Simulation summary

compound	space group	case	theory	remark	oxygen-17 hyperfine interaction tensor eigenvalue closest to zero [MHz]	¹⁷O principal hyperfine coupling constant (middle by magnitude) [MHz]	¹⁷O principal hyperfine coupling constant (largest in magnitude) [MHz]	core spin-polarisation contribution to A_iso(¹⁷O) [MHz]
α-quartz SiO2	P3221	Ag on Si's site, charge 0, spin 1/2, about C2 symmetry, nucleus: O with 2 Si at 1.61 Å, 2.57 Å from the atom with the most spin, mean of 2 alike	HSE	HSE06, which gave the structure, may spread the hole too far	-6.16	-6.31	-16.9	2.64
monoclinic HfO2	P21/c	interstitial O next to interstitial O, charge -1, spin 1/2, about C1 symmetry, nucleus: O with 1 O at 2.01 Å and 3 Hf at 2.08 to 2.25 Å, 2.01 Å from the atom with the most spin	HSE	this charge is never the stable one	16.2	17.1	-191	60.3
alpha-aluminium oxide	-	Zn atom occupying an Al lattice site (Zn_{Al}), charge +1, spin 1, about C3 symmetry, nucleus: O with 4 Al at 1.86 to 1.99 Å, 3.81 Å from the atom with the most spin, mean of 3 alike	HSE	-	0.10	0.21	-5.20	1.44
MgO (magnesia)	Fm-3m, No. 225	P atom occupying an O lattice site (P_{O}), charge +2, spin 1/2, about C2 symmetry, nucleus: O with 6 Mg at 2.07 to 2.14 Å, 3.24 Å from the atom with the most spin, mean of 2 alike	HSE	this charge is never the stable one	-1.72	-1.72	-9.28	1.89
bixbyite indium sesquioxide	Ia-3, No. 206	Co atom occupying an In lattice site (Co_{In}), charge +1, spin 1/2, on the In site with 6 O at a mean 2.18 Å, about S6 symmetry, nucleus: O with 4 In at 2.12 to 2.24 Å, 4.06 Å from the atom with the most spin, mean of 6 alike	HSE	-	-0.61	-0.78	-2.14	0.12
InGaZnO4 (indium gallium zinc oxide)	P2/m, No. 10	F–Al defect pair (F_{i}–Al_{Ga}), Ga and Zn ordered in rows, charge +2, spin 3/2, about C1 symmetry, nucleus: O with 1 Ga at 1.85 Å and 1 Al at 1.96 Å, with the most spin	HSE	-	21.3	21.4	-92.4	32.4
HfZrO4 (hafnium zirconate)	Pc, No. 7	Ti atom occupying a Hf lattice site (Ti_{Hf}), polar orthorhombic phase, Hf and Zr in alternate (001) planes, charge +1, spin 1/2, about C1 symmetry, nucleus: O with 2 Hf at 2.06 to 2.12 Å and 1 Zr at 2.18 Å, 2.72 Å from the atom with the most spin	HSE	a lower, rearranged state exists	0.17	0.37	-19.0	5.33
wurtzite zinc(II) oxide	-	Pt atom occupying a Zn lattice site (Pt_{Zn}), charge +1, spin 1/2, about Cs symmetry, nucleus: O with 4 Zn at 1.98 to 1.99 Å, 3.4 Å from the atom with the most spin	HSE	-	-9.05	-9.07	-16.2	1.68
β-gallia	C2/m, No. 12	N interstitial defect (N_{i}), charge +1, spin 1, about Cs symmetry, nucleus: O with 1 N at 1.22 Å and 1 Ga at 2.01 Å, 1.22 Å from the atom with the most spin	HSE	-	28.1	-45.3	-78.2	48.3
tetragonal SrTiO3	I4/mcm	Cu on Ti's site, charge -2, spin 1/2, about C1 symmetry, nucleus: O with 1 Ti at 1.82 Å, 1 Cu at 2.06 Å and 4 Sr at 2.56 to 2.91 Å, 2.06 Å from the atom with the most spin	HSE	some of the distortion may be the host's own	-16.8	-16.9	-32.0	3.52
anatase titania	-	vacancy–Al defect pair (V_{O}–Al_{Ti}), charge +2, spin 1/2, about C1 symmetry, nucleus: O with 3 Ti at 1.93 to 1.99 Å, 2.71 Å from the atom with the most spin	HSE	the defect's images may have set the spin's place	-2.26	-2.43	-22.4	5.57